DFT results

PdB (space group Cmcm) by r2SCAN meta-GGA -> crystal density 9.327 g cm⁻³, average nearest-neighbour interatomic distance 2.009 Å, a-axis length 3.479 Å, b-axis length 7.666 Å, lattice constant c 3.131 Å, Pd-site bond length averaged over the 7 nearest neighbours 2.406 Å
Zr2Rh4NiIr (space group Cmmm, No. 65) by r2SCAN meta-GGA -> mean density of states in a window of roughly ±0.2 eV centred on E_F 0.775 states/eV per atom
Ba3TiO5 (space group P-43m) by DFT (PBEsol) -> Voigt-Reuss-Hill Poisson ratio ν_VRH 0.370, v_L (polycrystal) 4.487 km/s, polycrystalline transverse sound velocity 2.035 km/s, θ_D from the mean sound velocity 255.6 K
IrCr2SbO8 (space group Cmmm), +1.5% uniaxial strain along [001], other dimensions held by DFT (PBEsol) -> net magnetization 0.33 μ_B/atom
Sc4BiSe3 (space group Cmmm, No. 65) by SevenNet-0 (machine-learned potential) -> mean atomic volume 22.5 Å³ per atom
Hf4SnS4Se6 (space group P3m1, No. 156), +3% axial strain in the [1-100] direction by LC-ωPBE -> calculated band gap 5.37 eV
MnCoPtAl (space group F-43m, No. 216), (110) in-plane biaxial strain of +0.5% by TPSS -> mean density of states in a window of roughly ±0.2 eV centred on E_F 0.211 states/eV per atom, mean Fermi velocity ⟨v_F⟩ 7.650 10⁵ m/s, spin polarisation near the Fermi level 91.68 %, maximum atom-resolved spin moment 3.465 μ_B
Cs2H2Te (space group C2/c, No. 15), (010) in-plane biaxial strain of +2%, no out-of-plane cell relaxation by r2SCAN meta-GGA (remark: doubtful) -> harmonic mean of the directional hole effective masses 2.538 m_0